Simulation summary

Ir₃La (space group R-3m) was studied in HSE06+D3, where its formation energy equals -0.57 eV per atom.